- Ca3Cu2O4F2 (space group I4/mmm, No. 139): DFT-r2SCAN V/N 12.1 Å3/atom
- Mg5Pb (space group R3): DFT-r2SCAN V/N 24.1 Å3/atom
- ZnGa2SiSb4 (space group I-42m): HSE06+D3 V/N 27.0 Å3/atom
- La5Ni2Sn (space group Ima2, No. 46): DFT-PBEsol V/N 27.0 Å3/atom